Formula  Functional  Remark  Result  experimental value
β-Ga2O3/β-AlxIn1−xGaO3 (x = 0.75) heterojunction, pseudomorphic on β-AlIn0.5Ga0.5O3(001)  a dielectric-dependent hybrid + SOC  -  barrier height for electrons going from the first layer to the second layer 0.440 eV; calculated band gap of the first layer 4.89 eV; calculated band gap of the second layer 5.36 eV  -
AlxGa1−xN (x = 0.25)/AlN heterojunction, pseudomorphic on Al0.25Ga0.75N(0001)  HSE06 + SOC  -  barrier height for electrons going from the first layer to the second layer 1.09 eV; calculated band gap of the first layer 3.77 eV; calculated band gap of the second layer 5.22 eV  -
GaAs/GaP heterojunction, pseudomorphic on GaAs0.375P0.625(110)  HSE06 + SOC  -  barrier height for electrons going from the first layer to the second layer 0.0755 eV; barrier height for holes going from the first layer to the second layer 0.619 eV; calculated band gap of the first layer 1.44 eV; calculated band gap of the second layer 2.13 eV  -
In0.1875Al0.3125Ga0.5As0.75P0.25/InAs1−xPx (x = 0.8125) heterojunction, pseudomorphic on InP(001)  HSE06 + SOC  -  barrier height for electrons going from the first layer to the second layer -0.367 eV; barrier height for holes going from the first layer to the second layer 0.229 eV; calculated band gap of the first layer 1.30 eV; calculated band gap of the second layer 1.17 eV  -
LaGaO3/LaAlxY1−xO3 (x = 0.75) heterojunction, pseudomorphic on LaAl0.75Y0.25O3(001)  a dielectric-dependent hybrid + SOC  this method failed a lab check: barrier for electrons  barrier height for electrons going from the first layer to the second layer 0.660 eV  -
InxGa1−xSb (x = 0.25)/GaSb heterojunction, pseudomorphic on In0.125Al0.875Sb(001)  HSE06 + SOC  -  barrier height for electrons going from the first layer to the second layer 0.0862 eV; barrier height for holes going from the first layer to the second layer -0.0397 eV; calculated band gap of the first layer 0.323 eV; calculated band gap of the second layer 0.369 eV  -
InxGa1−xAs (x = 0.6875)/In0.9375Al0.0625As0.25P0.75 heterojunction, pseudomorphic on In0.5Al0.5As(001)  HSE06 + SOC  -  barrier height for electrons going from the first layer to the second layer 0.373 eV; barrier height for holes going from the first layer to the second layer 0.375 eV; calculated band gap of the first layer 0.479 eV; calculated band gap of the second layer 1.23 eV  -
Si/Ge heterojunction, pseudomorphic on Si0.5Ge0.5(110)  HSE06 + SOC  -  barrier height for electrons going from the first layer to the second layer 0.392 eV; barrier height for holes going from the first layer to the second layer -0.819 eV; calculated band gap of the first layer 0.975 eV; calculated band gap of the second layer 0.548 eV  the interface of Si with Ge: conduction band offset 0.222 eV (in size, 298 K, n-Ge on p-Si heterojunction, capacitance-voltage), valence band offset 0.83 eV (Ge's edge is the higher, (100) face, pseudomorphic, strained Ge on Si substrate, X-ray photoelectron spectroscopy)
In0.1875Al0.8125As0.375Sb0.625/GaAs1−xSbx (x = 0.9375) heterojunction, pseudomorphic on GaAs0.0625Sb0.9375(001)  HSE06 + SOC  -  barrier height for electrons going from the first layer to the second layer -0.384 eV; barrier height for holes going from the first layer to the second layer -0.522 eV; calculated band gap of the first layer 1.47 eV; calculated band gap of the second layer 0.561 eV  -
Ba0.5Pb0.5Hf0.25Ti0.75O3/PbSnxTi1−xO3 (x = 0.25) heterojunction, pseudomorphic on BiSc0.75In0.25O3(001)  a dielectric-dependent hybrid + SOC  this method failed a lab check: barrier for electrons  barrier height for electrons going from the first layer to the second layer 0.0397 eV  -
ZnxCd1−xSe (x = 0.1875)/Zn0.375Cd0.25Mg0.375Se heterojunction, pseudomorphic on ZnTe(001)  HSE06 + SOC  -  barrier height for electrons going from the first layer to the second layer 0.545 eV; barrier height for holes going from the first layer to the second layer 0.171 eV; calculated band gap of the first layer 1.46 eV; calculated band gap of the second layer 2.17 eV  -
β-(AlxGa1−x)2O3 (x = 0.375)/β-Al1.25In0.25Ga0.5O3 heterojunction, pseudomorphic on β-Ga2O3(010)  a dielectric-dependent hybrid + SOC  -  barrier height for electrons going from the first layer to the second layer -0.0110 eV; calculated band gap of the first layer 5.78 eV; calculated band gap of the second layer 5.92 eV  -
β-Al0.25In0.5Ga1.25O3/β-Al0.5In0.25Ga1.25O3 heterojunction, pseudomorphic on β-Ga2O3(010)  a dielectric-dependent hybrid + SOC  -  barrier height for electrons going from the first layer to the second layer 0.535 eV; calculated band gap of the first layer 4.58 eV; calculated band gap of the second layer 5.17 eV  -
CaHfxSn1−xO3 (x = 0.75)/BaTiO3 heterojunction, pseudomorphic on SrTiO3(001)  a dielectric-dependent hybrid + SOC  this method failed a lab check: barrier for electrons  barrier height for electrons going from the first layer to the second layer -2.84 eV  -
In0.375Al0.375Ga0.25Sb/In0.5625Al0.25Ga0.1875Sb heterojunction, pseudomorphic on In0.1875Ga0.8125Sb(001)  HSE06 + SOC  -  barrier height for electrons going from the first layer to the second layer -0.138 eV; barrier height for holes going from the first layer to the second layer -0.0952 eV; calculated band gap of the first layer 0.849 eV; calculated band gap of the second layer 0.616 eV  -
In0.25Al0.6875Ga0.0625P/AlP heterojunction, pseudomorphic on GaP(001)  HSE06 + SOC  -  barrier height for electrons going from the first layer to the second layer -0.117 eV; barrier height for holes going from the first layer to the second layer 0.295 eV; calculated band gap of the first layer 2.03 eV; calculated band gap of the second layer 2.20 eV  -
AlxGa1−xAs (x = 0.625)/InxGa1−xP (x = 0.625) heterojunction, pseudomorphic on GaAs(001)  HSE06 + SOC  -  barrier height for electrons going from the first layer to the second layer -0.307 eV; barrier height for holes going from the first layer to the second layer 0.0973 eV; calculated band gap of the first layer 1.95 eV; calculated band gap of the second layer 1.75 eV  -
InxAl1−xSb (x = 0.8125)/InSb heterojunction, pseudomorphic on InSb(001)  HSE06 + SOC  -  barrier height for electrons going from the first layer to the second layer -0.191 eV; barrier height for holes going from the first layer to the second layer -0.0403 eV; calculated band gap of the first layer 0.309 eV; calculated band gap of the second layer 0.0771 eV  -
β-AlGaO3/β-(AlxGa1−x)2O3 (x = 0.375) heterojunction, pseudomorphic on β-Ga2O3(001)  a dielectric-dependent hybrid + SOC  -  barrier height for electrons going from the first layer to the second layer -0.261 eV; calculated band gap of the first layer 6.04 eV; calculated band gap of the second layer 5.71 eV  -
β-(AlxGa1−x)2O3 (x = 0.125)/β-Ga2O3 heterojunction, pseudomorphic on β-Ga2O3(−201)  a dielectric-dependent hybrid + SOC  -  barrier height for electrons going from the first layer to the second layer -0.151 eV; calculated band gap of the first layer 5.25 eV; calculated band gap of the second layer 5.05 eV  -
CdTe/CdS1−xTex (x = 0.875) heterojunction, pseudomorphic on CdTe(001)  HSE06 + SOC  -  barrier height for electrons going from the first layer to the second layer -0.183 eV; barrier height for holes going from the first layer to the second layer 0.0154 eV; calculated band gap of the first layer 1.27 eV; calculated band gap of the second layer 1.10 eV  -
SrHfO3/KTaxNb1−xO3 (x = 0.75) heterojunction, pseudomorphic on NdScO3(001)  a dielectric-dependent hybrid + SOC  this method failed a lab check: barrier for electrons  barrier height for electrons going from the first layer to the second layer -2.55 eV  -
In0.25Ga0.75As/Al0.0625Ga0.9375As0.75Sb0.25 on GaAs(001)  HSE06 + SOC  -  barrier height for electrons going from the first layer to the second layer 0.317 eV; barrier height for holes going from the first layer to the second layer -0.241 eV; calculated band gap of the first layer 0.950 eV; calculated band gap of the second layer 1.03 eV  -
MgTe/InSb heterojunction, pseudomorphic on MgTe(110)  HSE06 + SOC  this method failed a lab check: barrier for electrons  barrier height for electrons going from the first layer to the second layer -1.26 eV  -
InxGa1−xP (x = 0.4375)/GaAs heterojunction, pseudomorphic on AlAs(110)  HSE06 + SOC  -  barrier height for electrons going from the first layer to the second layer -0.171 eV; barrier height for holes going from the first layer to the second layer -0.463 eV; calculated band gap of the first layer 1.90 eV; calculated band gap of the second layer 1.27 eV  -
InxGa1−xAs (x = 0.5625)/In0.625Al0.25Ga0.125As heterojunction, pseudomorphic on InAs(001)  HSE06 + SOC  -  barrier height for electrons going from the first layer to the second layer 0.231 eV; barrier height for holes going from the first layer to the second layer 0.182 eV; calculated band gap of the first layer 0.208 eV; calculated band gap of the second layer 0.620 eV  -
InP/InAs heterojunction, pseudomorphic on InAs0.25P0.75(001)  HSE06 + SOC  -  barrier height for electrons going from the first layer to the second layer -0.478 eV; barrier height for holes going from the first layer to the second layer -0.499 eV; calculated band gap of the first layer 1.30 eV; calculated band gap of the second layer 0.318 eV  the interface of InP with InAs: conduction band offset 0.5 eV (InP's edge is the higher)
In0.375Ga0.625P/ZnSe0.8125Te0.1875 on GaAs(110)  HSE06 + SOC  this method failed a lab check: barrier for electrons  barrier height for electrons going from the first layer to the second layer -0.0308 eV  -
GaAs/InxGa1−xAs (x = 0.75) heterojunction, pseudomorphic on In0.375Ga0.625As(001)  HSE06 + SOC  -  barrier height for electrons going from the first layer to the second layer -0.401 eV; barrier height for holes going from the first layer to the second layer -0.0182 eV; calculated band gap of the first layer 0.880 eV; calculated band gap of the second layer 0.462 eV  -
Ge/GaAs1−xPx (x = 0.625) heterojunction, pseudomorphic on GaAs(110)  HSE06 + SOC  this method failed a lab check: barrier for electrons  barrier height for electrons going from the first layer to the second layer 0.223 eV  -
In0.375Al0.4375Ga0.1875As/In0.125Ga0.875As0.375Sb0.625 on InP(001)  HSE06 + SOC  -  barrier height for electrons going from the first layer to the second layer 0.0297 eV; barrier height for holes going from the first layer to the second layer -0.774 eV; calculated band gap of the first layer 1.28 eV; calculated band gap of the second layer 0.531 eV  -
InxAl1−xAs (x = 0.1875)/InP heterojunction, pseudomorphic on InP(110)  HSE06 + SOC  -  barrier height for electrons going from the first layer to the second layer -0.521 eV; barrier height for holes going from the first layer to the second layer 0.121 eV; calculated band gap of the first layer 1.78 eV; calculated band gap of the second layer 1.38 eV  -